Computed values

crystal & space group & functional & electronic permittivity in HSE06 \\
\hline
monoclinic MoN3Na3 & No. 9 & HSE06, on the structure from r2SCAN & 4.38 \\